Calculated properties

Q: What does LAK on r²SCAN geometries give for an O vacancy (charge +1; the missing O was bonded to 1 Ga and 2 Zn; nearest metals Zn at 1.8 Å, Ga at 1.8 Å, Zn at 2.3 Å, Zn at 2.6 Å and Zn at 3.2 Å) in glassy InGaZnO4 (remark: not checked against measurements; a learned potential made the glass; it may ionize in a larger cell; this form is never the stable one in HSE06)?
A: The rms width of the whole ESR spectrum from In, Ga and H hyperfine coupling is 30.1 mT, the square root of the second central moment of the full EPR spectrum due to In, Ga and H hyperfine interactions without the nucleus contributing most is 7.4 mT and the spin participation ratio (as a fraction of a cell of about 170 atoms) is 0.054.

Q: What does LAK on r²SCAN geometries give for an O vacancy holding one H (charge 0; as H on metal; the missing O was bonded to 2 In and 1 Ga; nearest metals In at 1.8 Å, Ga at 1.9 Å, In at 2.4 Å, Ga at 3.2 Å and Ga at 3.3 Å) in amorphous ternary oxide containing indium and gallium in a mole ratio of 1 to 2 (remark: not checked against measurements; a learned potential made the glass; it may ionize in a larger cell; this form is never the stable one in HSE06)?
A: The rms width of the whole ESR spectrum from In, Ga and H hyperfine coupling is 158.3 mT, the square root of the second central moment of the full EPR spectrum due to In, Ga and H hyperfine interactions without the nucleus contributing most is 112.1 mT and the spin participation ratio (as a fraction of a cell of about 180 atoms) is 0.039.

Q: What does HSE06 on r²SCAN geometries give for interstitial H (charge 0; as H on metal; nearest metals Zn at 1.8 Å, In at 2.0 Å, In at 2.7 Å, Zn at 2.9 Å and Zn at 3.6 Å) in a-In–Ga–Zn–O with cation ratio In:Ga:Zn = 5:1:3 (remark: not checked against measurements; a learned potential made the glass; the structure isn't a minimum in HSE06; this form is never the stable one in HSE06)?
A: The rms width of the whole ESR spectrum from In, Ga and H hyperfine coupling is 21.3 mT, the square root of the second central moment of the full EPR spectrum due to In, Ga and H hyperfine interactions without the nucleus contributing most is 15.5 mT and the spin participation ratio (as a fraction of a cell of about 170 atoms) is 0.040.

Task: estimate the HSE06 on r²SCAN geometries result for an O vacancy (charge +1; the missing O was bonded to 3 In; nearest metals In at 2.1 Å, In at 2.2 Å, In at 2.3 Å, Ga at 3.0 Å and Ga at 3.4 Å) in a-In–Ga–Zn–O with cation ratio In:Ga:Zn = 3:2:1 (remark: not checked against measurements; a learned potential made the glass; it may ionize in a larger cell; this form is never the stable one in HSE06).
Answer: rms width of the whole ESR spectrum from In, Ga and H hyperfine coupling 275.8 mT, square root of the second central moment of the full EPR spectrum due to In, Ga and H hyperfine interactions without the nucleus contributing most 40.0 mT and spin participation ratio (as a fraction of a cell of about 170 atoms) 0.048

Task: estimate the HSE06 on r²SCAN geometries result for an O vacancy (charge +1; the missing O was bonded to 1 In and 3 Zn; nearest metals In at 1.6 Å, Zn at 2.0 Å, Zn at 2.2 Å, Zn at 2.6 Å and Zn at 3.0 Å) in a-In–Ga–Zn–O with cation ratio In:Ga:Zn = 5:1:6 (remark: not checked against measurements; a learned potential made the glass; this form is never the stable one in HSE06).
Answer: rms width of the whole ESR spectrum from In, Ga and H hyperfine coupling 293.3 mT, square root of the second central moment of the full EPR spectrum due to In, Ga and H hyperfine interactions without the nucleus contributing most 6.4 mT and spin participation ratio (as a fraction of a cell of about 160 atoms) 0.048

Q: What does LAK on r²SCAN geometries give for an O vacancy (charge +1; the missing O was bonded to 4 Zn; nearest metals Zn at 1.9 Å, Zn at 2.0 Å, Zn at 2.3 Å, Zn at 2.5 Å and Zn at 2.6 Å) in a-In–Ga–Zn–O with cation ratio In:Ga:Zn = 1:3:6 (remark: not checked against measurements; a learned potential made the glass; it may ionize in a larger cell; this form is never the stable one in HSE06)?
A: The rms width of the whole ESR spectrum from In, Ga and H hyperfine coupling is 20.6 mT, the square root of the second central moment of the full EPR spectrum due to In, Ga and H hyperfine interactions without the nucleus contributing most is 14.0 mT and the spin participation ratio (as a fraction of a cell of about 150 atoms) is 0.102.

Q: What does LAK on r²SCAN geometries give for interstitial H (charge 0; as H on metal; nearest metals Zn at 1.9 Å, Ga at 2.2 Å, Ga at 2.8 Å, Ga at 2.9 Å and Ga at 3.0 Å) in amorphous ternary oxide containing gallium and zinc in a mole ratio of 5 to 1 (remark: not checked against measurements; a learned potential made the glass; this form is never the stable one in HSE06)?
A: The rms width of the whole ESR spectrum from In, Ga and H hyperfine coupling is 21.5 mT, the square root of the second central moment of the full EPR spectrum due to In, Ga and H hyperfine interactions without the nucleus contributing most is 4.3 mT and the spin participation ratio (as a fraction of a cell of about 170 atoms) is 0.024.

Q: What does HSE06 on r²SCAN geometries give for interstitial H (charge 0; as H on metal; nearest metals Zn at 1.7 Å, Zn at 1.8 Å, Zn at 2.5 Å, Zn at 3.1 Å and In at 3.3 Å) in amorphous ternary oxide containing indium and zinc in a mole ratio of 1 to 2 (remark: not checked against measurements; a learned potential made the glass; the structure isn't a minimum in HSE06; this form is never the stable one in HSE06)?
A: The rms width of the whole ESR spectrum from In, Ga and H hyperfine coupling is 13.6 mT, the square root of the second central moment of the full EPR spectrum due to In, Ga and H hyperfine interactions without the nucleus contributing most is 10.5 mT and the spin participation ratio (as a fraction of a cell of about 160 atoms) is 0.054.

Task: estimate the r2SCAN result for an O vacancy (charge +1; the missing O was bonded to 1 In and 3 Zn; nearest metals Zn at 1.9 Å, In at 1.9 Å, Zn at 2.3 Å, Zn at 2.5 Å and Zn at 3.5 Å) in a-In–Ga–Zn–O with cation ratio In:Ga:Zn = 1:1:2 (remark: not checked against measurements; a learned potential made the glass; this form is never the stable one in HSE06).
Answer: rms width of the whole ESR spectrum from In, Ga and H hyperfine coupling 337.7 mT, square root of the second central moment of the full EPR spectrum due to In, Ga and H hyperfine interactions without the nucleus contributing most 5.4 mT and spin participation ratio (as a fraction of a cell of about 160 atoms) 0.050

Task: estimate the HSE06 on r²SCAN geometries result for an O vacancy holding one H (charge 0; as H on metal; the missing O was bonded to 2 In and 2 Ga; nearest metals Ga at 2.0 Å, In at 2.3 Å, Ga at 2.4 Å, In at 2.4 Å and Ga at 3.4 Å) in amorphous In-Ga oxide (In:Ga = 3:1) (remark: not checked against measurements; a learned potential made the glass; it may ionize in a larger cell; this form is never the stable one in HSE06).
Answer: rms width of the whole ESR spectrum from In, Ga and H hyperfine coupling 432.8 mT, square root of the second central moment of the full EPR spectrum due to In, Ga and H hyperfine interactions without the nucleus contributing most 142.5 mT and spin participation ratio (as a fraction of a cell of about 180 atoms) 0.033

Q: What does LAK on r²SCAN geometries give for an O vacancy holding two H (charge +1; as two H on metals; the missing O was bonded to 2 Ga and 2 Zn; nearest metals Ga at 2.2 Å, Zn at 2.4 Å, Ga at 2.4 Å, Zn at 2.6 Å and Ga at 3.6 Å) in amorphous Ga-Zn oxide (Ga:Zn = 2:1) (remark: not checked against measurements; a learned potential made the glass; this form is never the stable one in HSE06)?
A: The rms width of the whole ESR spectrum from In, Ga and H hyperfine coupling is 16.7 mT, the square root of the second central moment of the full EPR spectrum due to In, Ga and H hyperfine interactions without the nucleus contributing most is 6.7 mT and the spin participation ratio (as a fraction of a cell of about 170 atoms) is 0.037.

Q: What does r2SCAN give for an O vacancy holding one H (charge 0; as H on metal; the missing O was bonded to 3 Ga; nearest metals Ga at 1.7 Å, Ga at 1.9 Å, Ga at 2.1 Å, Ga at 2.8 Å and Ga at 3.1 Å) in glassy Ga2O3 (remark: not checked against measurements; a learned potential made the glass; this form is never the stable one in HSE06)?
A: The rms width of the whole ESR spectrum from In, Ga and H hyperfine coupling is 110.3 mT, the square root of the second central moment of the full EPR spectrum due to In, Ga and H hyperfine interactions without the nucleus contributing most is 50.6 mT and the spin participation ratio (as a fraction of a cell of about 180 atoms) is 0.042.

Q: What does r2SCAN give for interstitial H (charge 0; with a neutral H atom or a hole on O) in amorphous ternary oxide containing gallium and zinc in a mole ratio of 1 to 5 (remark: not checked against measurements; a learned potential made the glass; such forms are almost never the stable ones; some sites aren't minima in HSE06; some sites ionize in HSE06)?
A: The standard deviation of the full EPR spectrum due to In, Ga and H hyperfine coupling, averaged over 9 sites is 9.0 mT, the square root of the second central moment of the full In, Ga and H EPR hyperfine pattern, minimum over 9 sites is 5.1 mT, the highest root-mean-square width of the overall ESR hyperfine envelope from In, Ga and H nuclei among 9 sites is 12.0 mT and the 1σ spread over 9 sites in the rms width of the full EPR spectrum due to In, Ga and H hyperfine splittings is 2.5 mT.

Task: estimate the LAK on r²SCAN geometries result for an O vacancy (charge +1; the missing O was bonded to 1 In and 2 Ga; nearest metals In at 1.4 Å, Ga at 1.8 Å, Ga at 3.2 Å, Ga at 3.3 Å and Ga at 3.4 Å) in a-In–Ga–Zn–O with cation ratio In:Ga:Zn = 1:4:1 (remark: not checked against measurements; a learned potential made the glass; this form is never the stable one in HSE06).
Answer: rms width of the whole ESR spectrum from In, Ga and H hyperfine coupling 190.9 mT, square root of the second central moment of the full EPR spectrum due to In, Ga and H hyperfine interactions without the nucleus contributing most 44.2 mT and spin participation ratio (as a fraction of a cell of about 170 atoms) 0.048

Q: What does LAK on r²SCAN geometries give for an O vacancy (charge +1; the missing O was bonded to 1 In and 2 Ga; nearest metals Ga at 1.7 Å, Ga at 2.0 Å, In at 2.3 Å, In at 3.5 Å and In at 3.5 Å) in amorphous ternary oxide containing indium and gallium in a mole ratio of 1 to 1 (remark: not checked against measurements; a learned potential made the glass; this form is never the stable one in HSE06)?
A: The rms width of the whole ESR spectrum from In, Ga and H hyperfine coupling is 68.1 mT, the square root of the second central moment of the full EPR spectrum due to In, Ga and H hyperfine interactions without the nucleus contributing most is 34.1 mT and the spin participation ratio (as a fraction of a cell of about 180 atoms) is 0.044.

Task: estimate the LAK on r²SCAN geometries result for an O vacancy (charge +1; the missing O was bonded to 4 Zn; nearest metals Zn at 1.8 Å, Zn at 1.9 Å, Zn at 2.0 Å, Zn at 2.5 Å and Zn at 3.2 Å) in amorphous ternary oxide containing indium and zinc in a mole ratio of 1 to 5 (remark: not checked against measurements; a learned potential made the glass; this form is never the stable one in HSE06).
Answer: rms width of the whole ESR spectrum from In, Ga and H hyperfine coupling 2.5 mT, square root of the second central moment of the full EPR spectrum due to In, Ga and H hyperfine interactions without the nucleus contributing most 1.9 mT and spin participation ratio (as a fraction of a cell of about 150 atoms) 0.083

Q: What does r2SCAN give for an O vacancy (charge +1; the missing O was bonded to 1 In and 3 Zn; nearest metals Zn at 1.9 Å, Zn at 2.4 Å, In at 2.4 Å, Zn at 2.5 Å and In at 3.3 Å) in amorphous In-Zn oxide (In:Zn = 2:1) (remark: not checked against measurements; a learned potential made the glass; this form is never the stable one in HSE06)?
A: The rms width of the whole ESR spectrum from In, Ga and H hyperfine coupling is 397.7 mT, the square root of the second central moment of the full EPR spectrum due to In, Ga and H hyperfine interactions without the nucleus contributing most is 9.7 mT and the spin participation ratio (as a fraction of a cell of about 170 atoms) is 0.039.

Task: estimate the LAK on r²SCAN geometries result for interstitial H (charge 0; with a neutral H atom or a hole on O) in a-In–Ga–Zn–O with cation ratio In:Ga:Zn = 1:1:4 (remark: not checked against measurements; a learned potential made the glass; such forms are almost never the stable ones; most sites ionize in HSE06).
Answer: standard deviation of the full EPR spectrum due to In, Ga and H hyperfine coupling, averaged over 8 sites 14.8 mT, square root of the second central moment of the full In, Ga and H EPR hyperfine pattern, minimum over 8 sites 11.4 mT, highest root-mean-square width of the overall ESR hyperfine envelope from In, Ga and H nuclei among 8 sites 22.0 mT and 1σ spread over 8 sites in the rms width of the full EPR spectrum due to In, Ga and H hyperfine splittings 3.7 mT

Task: estimate the r2SCAN result for an O vacancy (charge +1) in amorphous ternary oxide containing gallium and zinc in a mole ratio of 1 to 1 (remark: not checked against measurements; a learned potential made the glass; such forms are almost never the stable ones; some sites may ionize in a larger cell; some sites aren't minima in HSE06).
Answer: standard deviation of the full EPR spectrum due to In, Ga and H hyperfine coupling, averaged over 36 sites 66.0 mT, square root of the second central moment of the full In, Ga and H EPR hyperfine pattern, minimum over 36 sites 2.7 mT, highest root-mean-square width of the overall ESR hyperfine envelope from In, Ga and H nuclei among 36 sites 166.9 mT and 1σ spread over 36 sites in the rms width of the full EPR spectrum due to In, Ga and H hyperfine splittings 43.2 mT

Q: What does HSE06 on r²SCAN geometries give for an O vacancy (charge +1; the missing O was bonded to 1 In and 2 Ga; nearest metals Ga at 1.5 Å, Ga at 2.0 Å, In at 2.5 Å, Ga at 3.3 Å and Ga at 3.6 Å) in amorphous ternary oxide containing indium and gallium in a mole ratio of 1 to 5 (remark: not checked against measurements; a learned potential made the glass; this form is never the stable one in HSE06)?
A: The rms width of the whole ESR spectrum from In, Ga and H hyperfine coupling is 56.0 mT, the square root of the second central moment of the full EPR spectrum due to In, Ga and H hyperfine interactions without the nucleus contributing most is 26.2 mT and the spin participation ratio (as a fraction of a cell of about 180 atoms) is 0.039.

Task: estimate the HSE06 on r²SCAN geometries result for interstitial H (charge 0; as H on metal; nearest metals Zn at 1.7 Å, Zn at 1.9 Å, Zn at 2.9 Å, Zn at 3.0 Å and Ga at 3.1 Å) in amorphous ternary oxide containing gallium and zinc in a mole ratio of 1 to 2 (remark: not checked against measurements; a learned potential made the glass; this form is never the stable one in HSE06).
Answer: rms width of the whole ESR spectrum from In, Ga and H hyperfine coupling 14.6 mT, square root of the second central moment of the full EPR spectrum due to In, Ga and H hyperfine interactions without the nucleus contributing most 1.5 mT and spin participation ratio (as a fraction of a cell of about 160 atoms) 0.040

Task: estimate the r2SCAN result for an O vacancy (charge +1; the missing O was bonded to 2 In and 2 Ga; nearest metals Ga at 1.8 Å, In at 2.5 Å, Ga at 2.6 Å, In at 2.8 Å and Ga at 3.4 Å) in amorphous In-Ga oxide (In:Ga = 2:1) (remark: not checked against measurements; a learned potential made the glass; it may ionize in a larger cell; this form is never the stable one in HSE06).
Answer: rms width of the whole ESR spectrum from In, Ga and H hyperfine coupling 106.3 mT, square root of the second central moment of the full EPR spectrum due to In, Ga and H hyperfine interactions without the nucleus contributing most 28.6 mT and spin participation ratio (as a fraction of a cell of about 180 atoms) 0.029

Task: estimate the HSE06 on r²SCAN geometries result for an O vacancy (charge +1; the missing O was bonded to 2 In, 1 Ga and 1 Zn; nearest metals In at 2.4 Å, In at 2.4 Å, Zn at 2.5 Å, Ga at 2.7 Å and Ga at 3.2 Å) in a-In–Ga–Zn–O with cation ratio In:Ga:Zn = 2:1:3 (remark: not checked against measurements; a learned potential made the glass; it may ionize in a larger cell; this form is never the stable one in HSE06).
Answer: rms width of the whole ESR spectrum from In, Ga and H hyperfine coupling 192.6 mT, square root of the second central moment of the full EPR spectrum due to In, Ga and H hyperfine interactions without the nucleus contributing most 38.7 mT and spin participation ratio (as a fraction of a cell of about 160 atoms) 0.054

Q: What does HSE06 on r²SCAN geometries give for an O vacancy (charge +1; the missing O was bonded to 3 In; nearest metals In at 1.8 Å, In at 2.3 Å, In at 2.7 Å, In at 3.8 Å and In at 3.9 Å) in a-In–Ga–Zn–O with cation ratio In:Ga:Zn = 4:1:1 (remark: not checked against measurements; a learned potential made the glass; it may ionize in a larger cell; this form is never the stable one in HSE06)?
A: The rms width of the whole ESR spectrum from In, Ga and H hyperfine coupling is 239.8 mT, the square root of the second central moment of the full EPR spectrum due to In, Ga and H hyperfine interactions without the nucleus contributing most is 148.2 mT and the spin participation ratio (as a fraction of a cell of about 170 atoms) is 0.069.

Task: estimate the HSE06 on r²SCAN geometries result for an O vacancy (charge +1; the missing O was bonded to 1 In, 1 Ga and 2 Zn; nearest metals Ga at 1.6 Å, Zn at 1.8 Å, In at 2.6 Å, Zn at 2.8 Å and Ga at 3.4 Å) in a-In–Ga–Zn–O with cation ratio In:Ga:Zn = 1:3:2 (remark: not checked against measurements; a learned potential made the glass; this form is never the stable one in HSE06).
Answer: rms width of the whole ESR spectrum from In, Ga and H hyperfine coupling 84.0 mT, square root of the second central moment of the full EPR spectrum due to In, Ga and H hyperfine interactions without the nucleus contributing most 4.3 mT and spin participation ratio (as a fraction of a cell of about 170 atoms) 0.032

Task: estimate the LAK on r²SCAN geometries result for an O vacancy (charge +1; the missing O was bonded to 2 In and 1 Ga; nearest metals In at 1.7 Å, Ga at 1.8 Å, In at 2.5 Å, Ga at 2.9 Å and Zn at 3.0 Å) in a-In–Ga–Zn–O with cation ratio In:Ga:Zn = 2:3:1 (remark: not checked against measurements; a learned potential made the glass; this form is never the stable one in HSE06).
Answer: rms width of the whole ESR spectrum from In, Ga and H hyperfine coupling 213.6 mT, square root of the second central moment of the full EPR spectrum due to In, Ga and H hyperfine interactions without the nucleus contributing most 29.2 mT and spin participation ratio (as a fraction of a cell of about 170 atoms) 0.053